Relaxed structures from a DFT study of Be on Al's site at the As core of the 90° Shockley partial in AlAs (F-43m)

They can include metastable forms and reference structures, such as a clean host or a free molecule. Learned potentials proposed many of the starting structures, and made any amorphous part.

The defect in the dipole's cell (Al287As288Be, charge -1), relaxed in r2SCAN:
576
Lattice="19.6482 -19.728 0.0167 22.0094 19.728 -0.0284 0 0 16.0645" pbc="T T T"
Al 22.729 -16.024 0.013
As 15.674 -13.561 0.012
As 22.63 -13.561 0.007
Al 18 -12.736 0.012
As 10.989 -10.269 0.023
As 17.976 -10.271 0.008
Al 20.3 -9.45 0.006
As 20.343 -6.987 0.005
As 27.231 -6.999 0.002
Al 22.664 -6.158 0.003
Al 29.539 -6.203 0.024
Al 8.611 -6.124 0.017
As 36.27 -3.795 -0.002
As 8.517 -3.668 0.018
As 22.8 -3.695 0
As 29.607 -3.742 0.023
Al 3.811 -2.863 0.01
Al 18.216 -2.869 0
Al 25.126 -2.859 -0.003
Al 1.093 0.416 0.014
Al 7.929 0.402 0.038
As 35.458 2.83 0.025
As 21.2 2.876 -0.006
Al 23.531 3.712 -0.006
Al 37.78 3.702 -0.009
Al 16.689 3.756 -0.002
As 30.653 6.1 0.044
As 16.754 6.199 0.007
As 23.638 6.172 -0.001
Al 19.051 7.002 0.001
Al 25.97 6.987 0.006
Al 32.983 6.965 0.012
As 12.153 9.421 -0.011
As 19.066 9.454 0.007
As 26.001 9.453 0.001
Al 14.454 10.219 0.028
Al 21.366 10.283 -0.003
Al 28.329 10.278 0.013
As 21.321 12.743 -0.007
As 28.299 12.745 -0.005
Al 16.714 13.487 0
Al 23.629 13.568 -0.011
As 23.509 16.027 -0.023
Al 18.874 16.831 -0.02
As 3.432 -0.416 0.071
Al 30.657 3.605 0.147
As 14.425 12.664 0.076
Al 31.914 -2.961 0.246
Al 13.98 0.614 0.25
As 32.383 -0.558 0.844
Al 11.653 0.604 1.358
As 34.733 -0.61 1.756
As 12.261 -3.576 1.858
As 28.996 -0.436 1.946
Al 24.39 0.425 1.936
As 10.969 2.931 1.919
As 16.97 -16.844 2.015
Al 19.283 -16.016 2.019
As 19.171 -13.557 2.016
As 26.063 -13.525 1.99
Al 14.463 -12.773 2.021
Al 21.483 -12.735 2.014
As 14.472 -10.286 2.014
As 21.453 -10.275 2.011
As 28.336 -10.277 1.996
Al 16.809 -9.451 2.017
Al 30.65 -9.521 2.009
Al 9.829 -9.401 2.035
Al 23.761 -9.443 2.01
As 30.641 -7.089 2.014
As 16.857 -6.98 2.02
As 23.797 -6.985 2.008
As 9.842 -6.906 2.023
Al 19.196 -6.16 2.014
Al 26.108 -6.168 2.005
Al 12.193 -6.06 1.953
As 5.029 -3.67 2.026
As 19.336 -3.697 2.018
As 26.222 -3.707 1.999
Al 35.13 -3.034 2.017
Al 21.678 -2.859 2.003
Al 28.526 -2.866 2.014
Al 14.706 -2.816 1.985
As 22.034 -0.409 1.986
Al 17.552 0.408 2.032
Al 39.309 0.43 1.972
As 4.224 2.87 1.999
As 17.77 2.87 2.007
As 24.699 2.878 1.991
Al 34.114 3.545 2.027
Al 20.073 3.704 2.008
Al 27.071 3.676 2.002
Al 6.488 3.754 1.963
Al 13.235 3.794 1.97
As 34.139 6.061 2.004
As 13.295 6.23 2.005
As 20.18 6.164 2.009
As 27.145 6.15 2.008
Al 8.713 7.011 1.957
Al 15.603 6.988 2.015
Al 22.49 6.999 2.008
As 15.61 9.431 2.033
As 29.516 9.446 2.021
As 22.522 9.462 2.008
Al 17.905 10.253 2.016
Al 24.84 10.289 2.008
As 17.864 12.707 2.017
As 24.809 12.755 2.001
Al 20.152 13.548 2.003
Al 27.131 13.593 2.005
As 20.033 16.007 1.988
Al 22.319 16.85 1.984
As 21.981 19.304 1.985
Al 32.929 -6.297 2.123
Al 7.356 -2.791 2.059
As 15.276 -0.421 2.063
Al 4.64 0.423 2.054
Al 29.494 6.956 2.051
As 7.021 -0.343 2.178
As 31.742 2.637 2.152
As 32.88 -3.869 2.265
Be 31.08 0.389 2.443
As 11.797 -0.388 3.676
Al 11.204 -2.759 3.928
As 38.106 -0.422 3.923
Al 27.759 0.407 3.861
Al 35.717 0.409 3.874
Al 9.865 3.783 3.949
As 20.439 -16.851 4.024
Al 22.741 -16.024 4.027
As 15.672 -13.569 4.022
As 22.628 -13.567 4.021
Al 17.999 -12.742 4.022
Al 24.927 -12.741 4.014
As 10.991 -10.279 4.034
As 17.979 -10.279 4.02
As 24.886 -10.288 4.015
Al 20.302 -9.455 4.018
Al 27.189 -9.489 4.007
Al 13.314 -9.404 4.013
As 20.347 -6.993 4.016
As 27.19 -7.05 4.013
As 13.338 -6.912 3.993
Al 29.503 -6.322 4.02
Al 22.665 -6.158 4.013
Al 15.699 -6.123 4.026
Al 8.685 -6.007 4.034
As 29.5 -3.907 3.996
As 36.275 -3.77 4.044
As 15.806 -3.656 4.035
As 22.798 -3.7 4.008
As 8.714 -3.49 4.039
Al 3.79 -2.873 4.025
Al 18.191 -2.852 4.022
Al 25.12 -2.87 3.998
As 3.439 -0.421 4.017
As 25.438 -0.418 3.967
Al 1.117 0.422 3.999
Al 14.095 0.391 4.037
Al 20.93 0.421 4.025
As 28.218 2.84 4.03
As 14.325 2.864 3.964
As 21.214 2.876 4.011
As 35.437 2.854 4
As 7.563 3.013 3.997
Al 16.623 3.686 4.006
Al 23.545 3.708 4.002
Al 37.775 3.694 3.985
As 16.722 6.146 4.02
As 9.856 6.229 3.959
As 23.652 6.175 4.011
Al 12.154 7.015 4.007
Al 19.025 6.972 4.016
Al 25.984 6.999 4.012
Al 32.985 6.952 4.013
As 19.052 9.429 4.019
As 12.147 9.452 4.016
As 26.024 9.474 4.012
Al 14.461 10.211 4.047
Al 21.354 10.269 4.015
Al 28.357 10.319 4.021
As 21.312 12.729 4.01
As 28.361 12.808 4.008
Al 16.714 13.503 4.032
Al 23.619 13.558 4.006
As 23.494 16.017 3.994
Al 18.87 16.853 3.986
As 18.586 -0.41 4.079
Al 30.642 3.585 4.107
As 30.651 6.086 4.075
As 14.442 12.645 4.09
Al 31.699 -2.987 4.258
Al 8.044 0.613 4.271
As 31.204 -0.56 4.661
Al 10.366 0.602 5.381
As 28.929 -0.606 5.757
As 34.807 -0.481 5.93
Al 39.291 0.42 5.937
As 10.979 2.935 5.936
As 16.95 -16.852 6.024
Al 19.271 -16.027 6.03
As 19.162 -13.566 6.032
As 26.061 -13.524 6.037
Al 14.506 -12.727 6.03
Al 21.477 -12.744 6.03
As 14.49 -10.254 6.018
As 21.444 -10.284 6.029
As 28.337 -10.276 6.017
Al 23.751 -9.455 6.021
Al 30.646 -9.499 6.042
Al 9.83 -9.405 6.04
Al 16.825 -9.441 6.026
As 30.639 -7.061 6.05
As 16.871 -6.978 6.02
As 23.779 -7.001 6.023
As 9.842 -6.911 6.038
Al 19.206 -6.16 6.023
Al 26.09 -6.204 6.021
Al 12.19 -6.061 6.021
As 26.174 -3.753 6.017
As 5.006 -3.701 6.024
As 19.347 -3.702 6.018
As 12.251 -3.573 6.022
Al 28.486 -3.017 5.991
Al 21.687 -2.863 6.017
Al 35.116 -2.942 6.035
Al 7.32 -2.808 6.03
As 22.055 -0.417 6.023
Al 24.38 0.437 5.992
As 4.214 2.875 6.025
As 17.747 2.866 6.019
As 24.685 2.888 6.018
Al 13.267 3.725 5.98
Al 20.063 3.693 6.015
Al 27.042 3.701 6.009
Al 34.265 3.683 6.047
Al 6.488 3.754 6.03
As 13.289 6.178 6.001
As 20.173 6.156 6.022
As 27.136 6.167 6.027
As 34.192 6.154 6.023
Al 8.715 7.007 5.979
Al 15.592 6.971 6.03
Al 22.487 6.988 6.018
As 22.518 9.451 6.021
As 29.513 9.457 6.033
Al 17.905 10.239 6.028
Al 24.836 10.276 6.019
As 17.872 12.689 6.028
As 24.799 12.739 6.012
Al 20.153 13.554 6.016
Al 27.12 13.571 6.01
As 20.032 16.016 5.997
Al 22.321 16.857 6
As 21.998 19.316 5.975
Al 32.937 -6.286 6.107
Al 14.667 -2.794 6.062
As 6.746 -0.409 6.103
Al 4.472 0.413 6.064
Al 17.384 0.418 6.071
Al 29.483 6.972 6.055
As 15.606 9.419 6.052
As 32.896 -3.848 6.185
As 14.997 -0.348 6.185
As 31.938 2.821 6.166
Al 32.561 0.422 6.432
As 10.221 -0.405 7.681
Al 10.838 -2.785 7.936
As 25.577 -0.415 7.949
Al 27.971 0.413 7.888
Al 35.952 0.399 7.889
As 20.428 -16.854 8.041
Al 22.728 -16.024 8.044
As 15.677 -13.557 8.043
As 22.63 -13.562 8.039
Al 18.003 -12.734 8.043
Al 24.92 -12.7 8.031
As 17.978 -10.269 8.039
As 24.896 -10.251 8.031
Al 27.208 -9.454 8.024
Al 13.324 -9.428 8.031
Al 20.301 -9.449 8.037
As 13.368 -6.954 8.008
As 20.343 -6.986 8.037
As 27.229 -7 8.032
Al 22.664 -6.158 8.033
Al 8.611 -6.125 8.049
Al 15.719 -6.147 8.031
As 36.27 -3.797 8.025
As 8.517 -3.668 8.05
As 15.856 -3.691 8.026
As 22.801 -3.694 8.029
As 29.602 -3.747 8.047
Al 3.811 -2.863 8.042
Al 18.217 -2.869 8.03
Al 25.127 -2.86 8.017
As 18.591 -0.426 8.024
As 38.258 -0.434 7.979
Al 1.093 0.416 8.047
Al 20.912 0.422 8.009
As 35.471 2.833 8.043
As 7.627 2.878 8.011
As 21.201 2.876 8.026
As 28.248 2.858 8.001
As 14.405 3.014 8.015
Al 23.531 3.712 8.023
Al 37.793 3.707 8.019
Al 9.882 3.766 7.951
Al 16.689 3.757 8.031
As 9.853 6.21 7.982
As 16.754 6.199 8.039
As 23.639 6.172 8.031
Al 12.159 6.983 8.01
Al 19.051 7.002 8.033
Al 25.97 6.987 8.035
Al 32.989 6.968 8.034
As 12.152 9.422 8.02
As 19.065 9.455 8.039
As 26.001 9.452 8.033
Al 21.366 10.283 8.029
Al 28.33 10.276 8.042
As 21.32 12.743 8.025
As 28.3 12.743 8.026
Al 16.714 13.484 8.03
Al 23.628 13.568 8.021
As 23.508 16.027 8.009
Al 18.876 16.83 8.01
As 10.99 -10.267 8.054
Al 29.538 -6.212 8.052
As 3.432 -0.416 8.104
Al 7.928 0.402 8.07
Al 30.643 3.627 8.122
As 30.653 6.113 8.069
Al 14.453 10.221 8.06
As 14.423 12.667 8.104
Al 31.919 -3.018 8.259
Al 13.98 0.614 8.283
As 32.465 -0.609 8.757
Al 11.653 0.604 9.391
As 34.764 -0.615 9.782
As 12.261 -3.576 9.89
As 16.972 -16.843 10.048
As 19.171 -13.558 10.049
As 26.063 -13.526 10.022
Al 21.483 -12.737 10.046
As 14.475 -10.279 10.046
As 21.451 -10.277 10.043
As 28.335 -10.277 10.028
Al 30.65 -9.523 10.041
Al 16.812 -9.448 10.049
Al 23.758 -9.447 10.043
As 30.64 -7.089 10.047
As 23.79 -6.99 10.04
Al 19.197 -6.159 10.046
Al 26.101 -6.182 10.038
Al 12.194 -6.06 9.985
As 19.337 -3.696 10.049
As 26.2 -3.72 10.031
Al 35.141 -3.046 10.05
Al 21.679 -2.859 10.033
Al 28.508 -2.93 10.048
Al 14.707 -2.816 10.017
As 28.853 -0.471 9.97
As 22.033 -0.409 10.016
Al 24.387 0.427 9.961
Al 39.309 0.431 10.007
As 4.223 2.87 10.032
As 10.969 2.931 9.952
As 17.771 2.869 10.039
As 24.7 2.878 10.023
Al 20.074 3.704 10.04
Al 27.07 3.677 10.032
Al 6.487 3.754 9.995
Al 13.235 3.794 10.002
As 27.144 6.149 10.04
As 34.147 6.082 10.036
As 13.295 6.23 10.037
As 20.18 6.164 10.041
Al 8.713 7.01 9.989
Al 15.602 6.989 10.047
Al 22.49 6.998 10.04
As 22.522 9.462 10.04
Al 17.905 10.254 10.048
Al 24.84 10.289 10.04
As 17.862 12.707 10.05
As 24.809 12.754 10.033
Al 20.152 13.548 10.035
Al 27.132 13.592 10.037
As 20.032 16.007 10.021
Al 22.319 16.849 10.017
As 21.981 19.304 10.02
Al 19.285 -16.016 10.052
Al 14.475 -12.763 10.053
Al 9.83 -9.401 10.067
As 16.858 -6.978 10.052
As 9.842 -6.906 10.055
As 5.029 -3.671 10.059
Al 7.356 -2.791 10.092
As 15.277 -0.421 10.095
Al 4.64 0.423 10.087
Al 17.554 0.408 10.063
Al 34.193 3.582 10.055
Al 29.491 6.958 10.082
As 15.608 9.434 10.065
As 29.517 9.446 10.053
Al 32.931 -6.304 10.157
As 7.02 -0.343 10.211
As 31.764 2.78 10.188
As 32.884 -3.87 10.3
Al 31.086 0.404 10.512
As 11.797 -0.388 11.708
Al 27.711 0.414 11.932
Al 35.713 0.412 11.932
Al 24.926 -12.742 12.047
As 24.884 -10.29 12.048
Al 27.188 -9.493 12.041
Al 13.316 -9.402 12.048
As 27.185 -7.054 12.047
As 20.345 -6.994 12.049
As 13.339 -6.911 12.026
Al 22.661 -6.161 12.046
As 29.491 -3.916 12.042
As 22.791 -3.702 12.041
Al 25.111 -2.877 12.037
Al 11.204 -2.76 11.96
As 3.438 -0.421 12.05
As 25.407 -0.421 12.007
As 38.1 -0.424 11.956
Al 1.116 0.422 12.033
As 14.325 2.864 11.996
As 21.214 2.875 12.044
As 35.445 2.856 12.046
As 7.563 3.013 12.029
Al 16.623 3.686 12.038
Al 23.545 3.708 12.036
Al 37.786 3.696 12.022
Al 9.865 3.783 11.981
As 9.856 6.229 11.991
As 23.652 6.174 12.043
Al 12.154 7.015 12.04
Al 19.025 6.972 12.048
Al 25.984 6.998 12.047
As 12.147 9.452 12.049
As 26.024 9.473 12.044
Al 21.354 10.268 12.047
As 21.312 12.729 12.042
As 28.361 12.807 12.04
Al 23.619 13.558 12.038
As 23.494 16.016 12.026
Al 18.871 16.851 12.02
As 20.438 -16.852 12.058
Al 22.74 -16.024 12.06
As 15.673 -13.568 12.057
As 22.627 -13.568 12.054
Al 18 -12.742 12.055
As 10.991 -10.277 12.068
As 17.979 -10.278 12.053
Al 20.301 -9.456 12.051
Al 29.501 -6.335 12.057
Al 15.699 -6.122 12.058
Al 8.685 -6.007 12.067
As 36.274 -3.771 12.083
As 15.807 -3.655 12.067
As 8.714 -3.49 12.071
Al 3.79 -2.873 12.057
Al 18.192 -2.852 12.054
As 18.588 -0.41 12.111
Al 14.095 0.391 12.069
Al 20.932 0.421 12.059
As 28.216 2.84 12.065
As 16.722 6.146 12.052
As 30.649 6.105 12.116
Al 32.99 6.957 12.055
As 19.052 9.429 12.051
Al 14.46 10.211 12.081
Al 28.357 10.317 12.055
As 14.441 12.647 12.128
Al 16.715 13.501 12.066
Al 30.629 3.618 12.194
Al 31.702 -3.038 12.31
Al 8.045 0.613 12.303
As 31.192 -0.62 12.847
Al 10.366 0.602 13.413
As 28.879 -0.614 13.818
Al 28.472 -3.034 14.044
As 34.782 -0.483 13.974
Al 24.373 0.438 14.043
Al 39.286 0.419 13.975
As 10.979 2.936 13.968
Al 13.267 3.725 14.012
Al 20.063 3.693 14.047
As 13.289 6.178 14.033
Al 8.715 7.006 14.012
As 24.799 12.739 14.044
Al 20.154 13.553 14.048
Al 27.12 13.571 14.042
As 20.032 16.017 14.031
Al 22.321 16.857 14.032
As 21.994 19.316 14.008
As 16.949 -16.853 14.062
Al 19.271 -16.027 14.065
As 19.161 -13.566 14.066
As 26.061 -13.525 14.07
Al 14.505 -12.728 14.066
Al 21.476 -12.746 14.064
As 14.49 -10.255 14.052
As 21.442 -10.285 14.062
As 28.337 -10.276 14.05
Al 23.75 -9.458 14.054
Al 30.646 -9.5 14.076
Al 9.83 -9.405 14.076
Al 16.824 -9.441 14.06
As 30.638 -7.063 14.087
As 16.87 -6.978 14.053
As 23.775 -7.004 14.057
As 9.842 -6.91 14.071
Al 32.937 -6.287 14.149
Al 19.206 -6.16 14.057
Al 26.086 -6.21 14.058
Al 12.19 -6.061 14.055
As 26.161 -3.76 14.055
As 5.006 -3.701 14.056
As 19.345 -3.702 14.052
As 12.251 -3.573 14.055
Al 21.685 -2.864 14.054
Al 35.114 -2.942 14.076
Al 7.32 -2.808 14.062
Al 14.667 -2.794 14.094
As 6.747 -0.409 14.135
As 22.051 -0.417 14.06
Al 4.472 0.413 14.096
Al 17.384 0.417 14.104
As 4.215 2.875 14.058
As 17.747 2.865 14.051
As 24.685 2.888 14.052
Al 27.042 3.699 14.059
Al 34.262 3.683 14.093
Al 6.488 3.754 14.063
As 20.173 6.156 14.054
As 27.135 6.166 14.061
As 34.191 6.154 14.062
Al 15.592 6.971 14.062
Al 22.487 6.988 14.051
Al 29.481 6.975 14.105
As 15.606 9.418 14.085
As 22.518 9.451 14.053
As 29.512 9.459 14.069
Al 17.905 10.239 14.06
Al 24.836 10.276 14.052
As 17.872 12.689 14.062
As 32.897 -3.849 14.246
As 14.997 -0.348 14.217
As 31.935 2.821 14.219
Al 32.566 0.432 14.592
As 10.221 -0.405 15.713
Al 35.935 0.393 15.937
As 13.368 -6.955 16.041
Al 10.838 -2.784 15.968
As 25.582 -0.417 15.991
As 38.247 -0.434 16.012
Al 20.909 0.423 16.046
Al 27.981 0.408 15.992
As 7.627 2.878 16.043
As 28.251 2.857 16.039
As 14.405 3.014 16.047
Al 9.883 3.765 15.983
As 9.853 6.209 16.015
Al 12.159 6.982 16.043
As 20.429 -16.854 16.075
Al 24.92 -12.7 16.064
As 24.897 -10.25 16.064
Al 27.208 -9.453 16.058
Al 13.322 -9.43 16.066
Al 15.718 -6.148 16.064
As 15.855 -3.691 16.059
As 18.589 -0.427 16.058
